{"compound": "aqueous-phase [Y(C₂H₃O₂)(OH)(H₂O)₅]+", "system": "distorted dodecahedral, singlet, ligand bound by 2 carboxyl O; ligand, in any protonation state: acetate", "method": "ωB97M-V/SMD//B3LYP-D4 with no outer waters", "Wiberg bond order of the Y–O(carboxyl) bond": 0.28, "Wiberg bond order of the Y–hydroxide bond": 0.70, "min. Y–O(aqua) Wiberg bond order (WBO)": 0.28, "max. WBI(Y–OH2)": 0.30}